Simulation summary

Formula; Space group; Case; Functional; Remark; Surface energy σ [J/m^2]
rhombohedral ordered SnS0.5Te0.5(11-20) slab; R-3m; film thickness 6.4 Å; optB88-vdW; doubtful: it includes the strain energy of another functional's geometry; 0.58
L10 CoPt(110) slab; -; film thickness 9.4 Å; GGA-PBEsol; -; 2.59
ZrTiN2; P4/mmm; (110) surface, 8.8 Å film; GGA-PBEsol; -; 1.49
tetragonal Mg2AgSn2(001) slab; I41/amd; film thickness 10.5 Å; PET-OMat-S (machine-learned potential); -; 0.55
trigonal ordered In0.5Ga0.5N(11-20) slab; P3m1; film thickness 5.0 Å; PET-OMat-S (machine-learned potential); -; 1.32
cubic Tc(001) slab; Fm-3m; film thickness 3.9 Å; PET-OMAD-S (machine-learned potential); -; 3.15
cubic LiAg2Ga(110) slab; Fm-3m; film thickness 4.4 Å; GGA-PBEsol; -; 0.87
InGaPAs; R3m; (11-20) surface, 6.1 Å film; DFT-LDA; -; 0.73
orthorhombic ordered W0.5Mo0.5(100) slab; Cmmm; film thickness 9.4 Å; GGA-PBEsol; -; 4.00
RuIrNiCu; Pmm2; (110) surface, 8.7 Å film; DFT-LDA; doubtful: it includes the strain energy of another functional's geometry; 2.86
hexagonal MgPb2(11-20) slab; P-6m2; film thickness 3.5 Å; PBE+D3; doubtful: it includes the strain energy of another functional's geometry; 0.57
TiCrC2; R-3m; (11-20) surface, 5.9 Å film; PET-OMat-S (machine-learned potential); -; 2.47